First-principles data

(Ca, Ta)-codoped w-AlN with Ca on 33.3% and Ta on 16.7% of cation sites, fully relaxed Al₂₄Ca₁₆Ta₈N₄₈ supercell, one special quasi-random structure / r2SCAN+rVV10 / volumetric mass density 4.556 g/cm3 / effective polar phonon frequency perpendicular to c 470 1/cm / effective polar phonon frequency along c 450 1/cm
regular Si-O bond near the interface of orthorhombic Hf0.5Zr0.5O2(100) on amorphous SiO2, 0.6 Å into the amorphous SiO2 from interface 1, total charge 0, reaction: among the atoms of Si-O + HF, a step that breaks Hf-O, Hf-O, Si-O, Si-F and O-H and forms Hf-O, Hf-O, Si-F, Si-O and O-H / r2SCAN+rVV10 (remark: one path at one site in one model; a more direct path may be much lower; may include a change elsewhere in the stack; more than one step, with one saddle converged; not checked against measurements) / barrier for the forward reaction 2.10 eV / E_TS − E_FS 0.13 eV
amorphous SiO2 with 4.1 OH per nm², H2O adsorbed on a full inhibitor layer of trimethoxy(propyl)silane (bound by Si(nPr)(OMe)3 + H* → SiC5H13O2* + CH4O; 2.8 per nm²), 1.45 nm² cell / rev-vdW-DF2//r2SCAN+rVV10 (remark: r2SCAN+rVV10 missed its lab check on layers' densities and losses; one patch of a glass that a learned potential made; the slab has a lower form) / adsorption energy of the intact molecule, negative when bound -0.39 eV
monoclinic hafnium oxide (P2₁/c), N_O-Al_Hf associate, charge -1, spin 1/2, on the O site with 3 Hf at a mean 2.08 Å, about C1 symmetry, nucleus: Hf with 6 O at 2.04 to 2.27 Å and 1 N at 2.20 Å, 2.2 Å from the atom with the most spin / PBEsol on HSE06 geometries (remark: this charge is never the stable one) / Voronoi spin population of the atom -0.004 electrons
vacuum-separated ZrO₂ (001) slab containing 6 cation planes and constructed from the non-centrosymmetric orthorhombic structure (space group Pca2_1), polar axis c, in-plane lattice relaxed, with areas as cut, with 1 × (OH⁻ added on the positive face and H⁺ added on the negative face) per 27 Å² cell / r2SCAN on r2SCAN+rVV10 geometries (remark: not checked against measurements) / surface energy σ (mean of both faces, relative to the crystal and free H2O at 0 K) 1.20 J/m2 / ΔE vs. bulk m-phase (P21/c) and free H₂O at 0 K 381.9 meV per cation / relative energy of the parent bulk polymorph, referenced to bulk monoclinic P21/c 50.0 meV per cation
gas-phase reaction GeMeF3 → GeMeF2 + F / ωB97M-V//PBE0-D3(BJ) / bond-breaking enthalpy at 298 K 533.9 kJ mol⁻¹ / G(products) − G(reactants) at 298 K and 1 bar 488 kJ mol⁻¹ / G(products) − G(reactants) at 500 K and 1 bar 457 kJ mol⁻¹ / G(products) − G(reactants) at 700 K and 1 bar 426 kJ mol⁻¹
Pca2₁ ZrO₂ with 9.38% Ba on cation sites, compensated by vacancies on 4.69% of O sites, fully relaxed Zr₂₉Ba₃O₆₁ supercell, one special quasi-random structure / r2SCAN+rVV10 (remark: not checked against measurements; the polar phase is strongly distorted) / arithmetic mean of the Voigt and Reuss bulk moduli 171 GPa / G_VRH 70 GPa
Pca2₁ Hf₀.₅Zr₀.₅O₂ with 18.8% Ti on the cation sites, fully relaxed Hf₁₃Zr₁₃Ti₆O₆₄ supercell, one special quasi-random structure / r²SCAN (remark: not checked against measurements) / calculated energy gap (counting any defect levels) 3.21 eV
the aqueous equilibrium [Ga(C2O4)(H2O)4]⁺ + C2O4²⁻ ⇌ [Ga(C2O4)2(H2O)2]⁻ + 2 H2O, ligand, in any protonation state: oxalate / ωB97M-V/SMD//B3LYP-D4 with 12 explicit outer waters (remark: this method missed its lab check; the method's mean absolute error on like measurements is 1.8 log units) / binding constant expressed as log10 K at 25 °C 6.3 / Δ_rG⦵(25 °C) -35.7 kJ mol⁻¹
GaN(0001), with OH on three in four of the top Ga atoms and H2O on the rest, after replacing 5.7 OH per nm² by Cl, 1.05 nm² cell / RPBE//r2SCAN+rVV10 (remark: a rebuilt layer, which a real surface needn't reach; the polar slab has an unscreened field; the starting surface has a lower form) / vacuum-level shift ΔE_vac from the unmodified surface, with the slab-interior potential as reference 0.85 eV
p(2×1)-O/Mo(110) (0.5 ML, threefold hollow), O atom (bonded to H and C, and to 2 Mo of the surface) of intact adsorbed EtOH, surface coverage 0.89 nm⁻² / r2SCAN ΔSCF on r2SCAN+rVV10 geometries (remark: not checked against measurements) / core-level O 1s binding-energy shift (relative to O bonded to H and C in gaseous EtOH, after adding the adsorbate-free surface's work function) 0.21 eV / initial-state part of the O 1s shift (relative to O bonded to H and C in gaseous EtOH, after adding the adsorbate-free surface's work function) 3.44 eV / final-state (screening) part of the O 1s shift (relative to O bonded to H and C in gaseous EtOH, after adding the adsorbate-free surface's work function) -3.23 eV
4H-silicon carbide (P6₃mc), point defect Fe_C, 4H structure, C(k) site, charge state 0, Fe off-site as in an interstitial–vacancy complex, 1E20 defects/cc / HSE06 (partly with r2SCAN force constants) + T-matrix and Boltzmann transport (remark: the same calculation in r2SCAN missed its lab check; from a small supercell, whose images affect the defect strongly) / lattice thermal conductivity perpendicular to the c axis at 300 K 168 W/(m K) / κ_ph(300 K) along c 155 W/(m K)
180-degree domain wall lying in the (100) plane of tetragonal PbTi₀.₅₀₀Hf₀.₅₀₀O₃, 180-site random alloy, single realization / PBEsol on r2SCAN+rVV10 geometries (remark: not checked against measurements) / domain wall energy per unit area 88 mJ/m² / mean domain-wall motion barrier (rigid planar wall, one step) 15 mJ/m²
vacant O site in a stack of non-crystalline ZrO₂ between TiN(001) contacts with 5.2×10¹⁴ more O atoms per cm², 4.1 angstrom from the electrode's outer atomic plane at interface no. 1, inside non-crystalline ZrO₂, bonding partners 3 Zr, 8.6×10¹³ per square centimetre / r²SCAN (remark: one site in one model; only metastable here) / Bader electron transfer from the defect to the electrode 0.69 / d_min(Zr–Zr) across the vacancy 3.53 Å
amorphous In-Ga-Zn-O (In:Ga:Zn = 3:1:2), O atom (bonded to 1 In and 3 Zn; 3.07 Å from the defect) at interstitial H (charge -1; as H on metal; nearest metals Zn at 1.6 Å, Zn at 1.7 Å, Ga at 3.1 Å, In at 3.3 Å and In at 3.3 Å) / r²SCAN (remark: not checked against measurements; a learned potential made the glass; usually not the lowest form at this charge; without the cell's charged background, about 0.2 eV higher per unit of positive charge; with the core hole its sign may differ) / initial-state ΔBE(O 1s) vs. the O mean in the defect-free film 0.24 eV / initial-state O 1s core-level shift (CLS) from the same atom's binding energy in the pristine structure -0.07 eV
2×1 reconstruction of the clean Si(001) surface, reaction SiH3Cl(g) → SiH2Cl* + H* (dissociative adsorption; SiH2Cl goes to the Ge atom and H to the Si atom) at neighbouring atoms of two dimers in one row (bare Si and bare Ge), 2.36 nm² supercell / rev-vdW-DF2//r2SCAN+rVV10 (remark: not checked against measurements; a state with two lone dangling bonds may have a lower, spin-polarized form) / E(product) − E(separated reactants) -1.39 eV
reaction CNH2* → CNH* + H* on Si-terminated ZrSi2(021) (axes c < a < b) / r2SCAN+rVV10//rev-vdW-DF2 (remark: not checked against measurements) / ΔE of reaction with adsorbates at infinite separation -0.40 eV
Si(NH₂)₃-NHSiH₃ + N(CH₃)₄⁺/OH⁻ reaction in water (Si–N cleavage, silicon nitride cluster model), 3 additional explicit water molecules, 1 M preassociated etchant, associative pathway / r2SCAN-D4/SMD//B3LYP-D4 (remark: this method missed its lab check) / Gibbs free energy of the reactant complex relative to the separated reactants at 25 °C 21.3 kJ mol⁻¹ / Gibbs free energy of the first transition state (Si-O bond formation) relative to the separated reactants at 25 °C 69.3 kJ mol⁻¹ / Gibbs energy change from the separated reactants to the first intermediate (adduct) at 25 °C 30.0 kJ mol⁻¹ / relative free energy of the second transition structure (H transfer) at 25 °C, with the sum of the isolated reactants set to zero 24.5 kJ mol⁻¹ / Gibbs free energy of the second intermediate (adduct) relative to the separated reactants at 25 °C 12.6 kJ mol⁻¹ / Gibbs energy ΔG at 25 °C of the third intermediate (an adduct) referenced to infinitely separated reactants 54.3 kJ mol⁻¹
individual Cu adatom on the (2×1) reconstruction of Ge(100) with all dimer atoms singly H-terminated, without surface reaction / r2SCAN+rVV10 (remark: this method missed its lab check; an atom lies within the surface) / energy released on adsorbing a free atom from vacuum (positive if exothermic) 1.97 eV
thermal atomic layer deposition of ruthenium on Ru(101̄5) from ruthenium acetylacetonate (Ru(acac)3) and H₂, doses: 10 Pa for 2 s then 100 Pa for 10 s, with 5 s purges, acac: acetylacetonate / a mean-field microkinetic model on r2SCAN+rVV10//rev-vdW-DF2 (worse than guessing on published processes) (remark: this model missed its lab check; every site acts as a step edge in the model; the precursor already loosens a ligand as it lands; the model has no sink for the precursor's carbon, so any that stays limits growth; no sign that the precursor is stable) / upper temperature limit of the ALD window (scanned from 50 to 400 °C) 150 °C
dissociation of C₂F₃I into CF₂CI and F in the gas phase, parent molecule: trifluoroiodoethylene / r2SCAN-D4//ωB97X-D3(BJ) (remark: not checked against measurements) / ΔE_diss(0 K) 4.76 eV
F adatom on the Si-terminated TaSi₂(101̄2) surface, F coverage 1.0 atoms/nm², lowest-energy site / BEEF-vdW on rescaled rev-vdW-DF2 geometries (remark: the same calculation in rev-vdW-DF2 missed its lab check on pure metals) / adsorption energy (F taken from gaseous HF minus ½ H2, negative if exothermic) -1.20 eV
fluorinated silicate glass (SiOF) containing 7 at.% F (Si₃₆F₈O₆₈ cell), one triplet O2 molecule, at one cell's bottleneck, in a ring of 11 Si and 11 O atoms, centred 2.22 Å from the nearest atom of the undisturbed glass, closest contact O to O 2.60 Å, at the transition state / r2SCAN+rVV10 (remark: the glass is a bond-switching model; the search can miss sites where the gas takes an electron or reacts) / net molecular charge (Bader) -0.03 e / ratio of the molecule's spin magnetic moment to its gas-phase value 0.99 / separation of the bonded atoms in the molecule 1.224 Å / Δr_max of the host atoms 0.63 Å / glass strain energy 0.27 eV
amorphous Al₂O₃ with 7.2 OH/nm², reaction [C2H3O2]* + AlMe3 → Me* + [C2H3O2]AlMe2* (AlMe3 = trimethylaluminium) at a full inhibitor layer of acetic acid (bound by AcOH + OH* → C2H3O2* + H2O; 5.4 per nm²), surface cell area 1.11 nm² / optB88-vdW//r2SCAN+rVV10 (remark: not checked against measurements; from a constrained structure, not a true saddle; one patch of a glass that a learned potential made; the reference layer relaxed to a lower form; the slab has a lower form) / apparent barrier (transition state vs. separated reactants) 0.79 eV / surface reaction barrier starting from the adsorbed state 2.09 eV